Crystal, Space group, Method, Shear modulus [GPa], Young's modulus [GPa]
Cd2Au, Fm-3m, r2SCAN meta-GGA, 6, 17
Ho2TeSe2, Fddd, r2SCAN+rVV10, 28, 69
PtNi3, Pmmm, r2SCAN meta-GGA, 93, 245
AlCd2AgS4, I-42m, DFT (PBEsol), 19, 53
Co5Ti4Mg, P4/mmm, r2SCAN+rVV10, 88, 216
Mn5Sr5O13, P4/m, r2SCAN meta-GGA, 89, 220
GaRh5Mn6, Cmmm, r2SCAN meta-GGA, 89, 226
Ruddlesden-Popper Sr3Fe2O6, I4/mmm, r2SCAN meta-GGA, 61, 155